Crystal & Space group & Case & Method & Remark & Result \\
\hline
substitutional Al on the Ni site at the 52.2° Σ75 (3 -4 0)/(2 -11 10) asymmetric grain boundary in CsCl-type NiAl & - & antisites at 6.5 at./nm² in the lowest-energy distribution found & r²SCAN + Landauer transport & this method missed its lab check on pure metals' clean boundaries; may depend on the cell's size; may not be converged & specific resistance 0.978 fΩ m²; mean probability of electron backscattering into the (3 -4 0) grain for incidence from that grain 50.0 %; mean probability of electron backscattering into the (2 -11 10) grain for incidence from that grain 50.4 %; Landauer conductance divided by cross-sectional area 0.5131 ×10¹⁵ S/m² \\
gas-phase reaction GeF3(OH) → GeF3 + OH & - & - & r²SCAN-D4//PBE0-D3(BJ) & not checked against measurements & reaction enthalpy for bond cleavage at 298 K 413.9 kJ mol⁻¹ \\
reaction [Cu(H₂O)₄]⁺ + C₂H₃O₂⁻ ⇌ [Cu(C₂H₃O₂)(H₂O)] + 3 H₂O in aqueous solution & - & ligand, in any protonation state: acetate & PBE0-D3(BJ)/SMD//B3LYP-D4 with 12 explicit outer waters & the same calculation in ωB97M-V/SMD missed its lab check; the method's mean absolute error on like measurements is 2.2 log units & log10 K_assoc at T = 25 °C 2.6 \\
gaseous MnO2F⁻ & - & quartet, anion of: fluorodioxomanganese & ωB97M-V//ωB97X-D3(BJ) & a ground state's spin is unsure & electronic energy of the S = 1/2 state relative to the S = 3/2 state 0.31 eV \\
loss of one F atom from adsorbed CCCC(CF)O to the surface, forming CCCC(C)O* and F*, on Al-terminated CuAl₂(001) (θ phase) & - & - & RPBE//rev-vdW-DF2 & not checked against measurements; the surface itself rearranges & reaction energy with each species adsorbed separately -2.20 eV \\
adsorbate-free buckled-dimer Si(100)-p(2×2) surface & - & one impact of a neutral 15 eV Ar atom, incident along the normal, on a line that passes 1.79 Å from Si at the top and 0.84 Å from Si 1.4 Å below the top, slab at 0 K & r²SCAN molecular dynamics & not checked against measurements; one trajectory, not a mean & Ar kinetic energy after reflection 3.05 eV; retained energy fraction of reflected Ar 20.3 %; outgoing angle of the reflected argon atom with respect to the surface normal 20 deg; total scattering angle of reflected Ar with respect to the incident beam direction 160 deg \\
SiBr2Cl2 adsorbed on Si-terminated C54-TiSi2(111) & - & - & detailed balance with unit sticking on r²SCAN+rVV10//rev-vdW-DF2 & the same calculation in rev-vdW-DF2 missed its lab check on binding energies & log₁₀ of the desorption rate coefficient in s⁻¹ at 200 °C 12.8; log₁₀ of the desorption rate coefficient in s⁻¹ at 300 °C 13.4; log₁₀ of the desorption rate coefficient in s⁻¹ at 400 °C 13.8 \\
Cu(111) (clean surface) & - & reaction aniline → C6H6N* + H* (by C-H scission), lateral cell area 0.88 nm², under 10 Pa of gas & transition-state theory on rev-vdW-DF2//r²SCAN+rVV10 & this method missed its lab check on sticking probabilities; assumes that the H is carried off; with estimated vibrations & log10 of the net rate per site in s⁻¹ at 150 °C, ignoring competing reactions -6.8; log10 of the net rate per site in s⁻¹ at 250 °C, ignoring competing reactions -5.6; log10 of the net rate per site in s⁻¹ at 350 °C, ignoring competing reactions -4.7; log10 of the net rate per site in s⁻¹ at 450 °C, ignoring competing reactions -4.0 \\
amorphous HfO₂ with 6.7 OH/nm² after adsorption of 6.7 HCl/nm² & - & 1.20 nm² surface cell & RPBE//r²SCAN+rVV10 & a rebuilt layer, which a real surface needn't reach; one patch of a glass that a learned potential made & vacuum-level shift ΔE_vac from the unmodified surface, with the slab-interior potential as reference 1.56 eV \\
pristine TiN(100) surface & - & etch step *NH + HBr(g) → Br (on 1 Ti) + *NH-H (HBr splitting its H-Br bond; once the site has reacted with 1 HBr), 1.16 nm² surface cell & transition-state theory on rev-vdW-DF2//r²SCAN+rVV10 & not checked against measurements & log10 r (r in s⁻¹ per free site) from the gas phase at 1 Torr, 250 °C 3.5; log10 r (r in s⁻¹ per free site) from the gas phase at 1 Torr, 600 °C 3.3; log10 of the surface reaction rate constant in s⁻¹ at 25 °C, from the adsorbed state 3.5; log10 of the surface reaction rate constant in s⁻¹ at 250 °C, from the adsorbed state 7.6; log10 of the surface reaction rate constant in s⁻¹ at 600 °C, from the adsorbed state 9.8 \\
amorphous TiO2 with 4.1 OH per nm² & - & bis(ethylcyclopentadienyl)ruthenium adsorbed on a full inhibitor layer of pyridine (bound by pyridine + H* → C5H6N*; 1.4 per nm²), less one molecule per cell,, 1.46 nm² cell & transition-state theory on r²SCAN+rVV10 & not checked against measurements; one patch of a glass that a learned potential made; with estimated vibrations & Arrhenius activation energy for molecular desorption (250 °C) 0.88 eV; log10(ν_des / s⁻¹) for desorption of the intact molecule at 250 °C 18.2; base-10 logarithm of the rate constant for desorption of the intact molecule in s⁻¹ at 150 °C 7.7; base-10 logarithm of the rate constant for desorption of the intact molecule in s⁻¹ at 250 °C 9.7; base-10 logarithm of the rate constant for desorption of the intact molecule in s⁻¹ at 350 °C 11.1 \\
C40 NbSi₂ & P6₂22, #180 & monocrystalline with (11-20) top facet, current flow in the plane of that facet and normal to [0001], zero surface specularity & r²SCAN + a Boltzmann size-effect model & not checked against measurements; its bulk resistivity comes from a calculation that missed its lab check & resistivity of a 5 nm wide square wire at 295 K 78.9 μΩ-cm; resistivity of a 10 nm wide square wire at 295 K 58.7 μΩ-cm; resistivity of a 20 nm wide square wire at 295 K 48.7 μΩ-cm \\
bare W(110) slab & - & surface W atom (bonded to 10 W, and to N of the adsorbate; 0.1 Å above the adsorbate-free surface's top heavy atom; one of 4 alike) beside reacted Ta(NMe2)5 (split into C8H24N4Ta (on W) and C2H6N (on W)), at a coverage of 0.88/nm² & r²SCAN ΔSCF on r²SCAN+rVV10 geometries & its lab check passed, but had no case like this; other products may be lower & BE(W 4f7/2) relative to the Fermi edge with single-line experimental calibration 31.24 eV; W 4f7/2 binding energy shift relative to the substrate peak -0.15 eV; ΔBE_initial(W 4f7/2) vs. substrate peak 0.04 eV; relaxation contribution to the W 4f7/2 chemical shift with respect to the substrate peak -0.19 eV \\
amorphous In-Ga oxide (In:Ga = 1:1) & - & Ga atom (bonded to 4 O; 3.64 Å from the defect) at an O vacancy (charge +2; the missing O was bonded to 2 In and 1 Ga; nearest metals In at 2.1 Å, In at 2.4 Å, Ga at 2.6 Å, Ga at 3.6 Å and In at 3.7 Å) & r2SCAN & not checked against measurements; a learned potential made the glass; includes a lasting rearrangement of the glass; without the cell's charged background, about 0.2 eV higher per unit of positive charge; with the core hole its sign may differ & Ga 1s binding energy shift without final-state effects, relative to the Ga average in the defect-free film -0.45 eV; initial-state Ga 1s core-level shift (CLS) from the same atom's binding energy in the pristine structure -0.21 eV \\
the gas-phase reaction SiH3(nPr) → SiH4 + propene & - & - & PBE0-D3(BJ) & not checked against measurements & one-step activation enthalpy at 298 K 300.1 kJ mol⁻¹; entropy of activation at 298 K and 1 bar (one step) -11 J/(mol K) \\
MgO & - & B-for-Mg substitution, charge state 0, 1 unpaired spin, B displaced from the lattice site, defect density 1e20 cm⁻³ & r²SCAN + T-matrix and Boltzmann transport & this method missed its lab check; leaves out scattering by the defect's spin or reorientation & relative decrease in lattice thermal conductivity κL at 300 K 25 %; defect-induced thermal resistivity at 300 K 6.2 m K/kW \\
InGaZnO₄ (amorphous) & - & Ga atom (neighbours O at 1.81, 1.81, 1.86 and 1.88 Å; nearest metal Ga at 2.85 Å; 2.46 Å from the defect) at interstitial H (charge 0; as H on metal; nearest metals Zn at 2.0 Å, Ga at 2.5 Å, Zn at 2.6 Å, Ga at 2.8 Å and Ga at 3.2 Å) & LAK on r²SCAN geometries & a learned potential made the glass; the structure isn't a minimum in HSE06; this form is never the stable one in HSE06 & atomic s spin population ρs in the PAW sphere -0.003 electrons; p spin population ρp inside the atom's PAW sphere -0.003 electrons; l = 2 spin population in the atom's PAW augmentation sphere 0.003 electrons \\
amorphous indium gallium zinc oxide with an atomic ratio of In:Ga:Zn = 1:2:1 & - & H atom (neighbours Ga at 1.74 Å (which has 3 O), In at 1.90 Å (5 O); nearest O at 2.46 and 2.52 Å) at an O vacancy holding one H (charge +1; as H on metal; the missing O was bonded to 1 In and 2 Ga; nearest metals Ga at 1.9 Å, In at 2.0 Å, Ga at 2.9 Å, In at 3.1 Å and Zn at 3.3 Å) & HSE06 on r²SCAN geometries & such values missed their lab check, which had only other elements; a learned potential made the glass; includes a lasting rearrangement of the glass & nuclear quadrupole coupling constant C_Q of ²H 0.078 MHz; quadrupolar asymmetry 0.04 \\
C₂H₂(ads) → CHC(ads) + H(ads) on NiSi(111) with mixed Ni/Si termination & - & - & optB88-vdW//rev-vdW-DF2 & not checked against measurements & reaction energy with each species adsorbed separately 0.70 eV \\
hexagonal wurtzite GaN having Mg on 12.5% of its cation sites and compensating vacancies on 4.17% of its N sites & - & stress-free, Ga₄₂Mg₆N₄₆ SQS supercell, one configuration & r2SCAN & not checked against measurements & c-axis longitudinal acoustic velocity with piezoelectric stiffening 7.72 km s⁻¹ \\
a-Al₂O₃ slab with 7.2 surface OH per nm² & - & reaction O-H* + GeH4 → O-GeH3* + H2, 1.11 nm² supercell & optB88-vdW//r²SCAN+rVV10 & r2SCAN+rVV10 missed its lab check on barriers; a higher saddle may lie on the way; a lower path may exist; one patch of a glass that a learned potential made; other bonds change too; the slab has a lower form & ΔE‡ relative to the separated reactants 1.25 eV \\
gas-phase electron-impact dissociative ionization MoF₃Cl₃ + e⁻ → Cl⁺ + MoF₃Cl₂ + 2e⁻ & - & - & CCSD(T)//ωB97X-D3(BJ) & not checked against measurements; some of this molecule's thresholds have a large triples correction & reaction threshold energy from thermochemistry at 0 K 14.51 eV \\
gas-phase ion-pair formation e⁻ + Ti(NCO)(OMe)3 → Ti(NCO)(OMe)2⁺ + OCH3⁻ + e⁻ & - & - & PBE0-D3(BJ)//ωB97X-D3(BJ) & not checked against measurements & reaction threshold energy from thermochemistry at 0 K 9.69 eV \\
Rh & Fm-3m, #225 & unsupported (100) film with a thickness of 1.14 nm, made, thickness: 6 atomic layers, adsorbate: F (ordered, top side only), coverage: 6.9 atoms/nm² & RPBE on rescaled r²SCAN geometries & - & density of states at the Fermi energy per conductor atom 1.44 states/(eV atom) \\